First-principles data

Within r2SCAN+rVV10, $\mathrm{Ti_{Mn}}$ in magnesium manganese(III) oxide (space group #70) (site fraction 1/8) is found to have a net μ$_{spin}$ per cell of 3 Bohr magnetons and a largest on-site spin moment of 4.175 Bohr magnetons.

Within HSE06, the (11$\bar{2}$0) face of ordered Ba$_{0.8}$Ca$_{0.2}$Te (space group #166) (thickness t = 7.2 Å) is found to have a theoretical lowest direct band-gap energy E$_{dir}$ of 1.670 eV.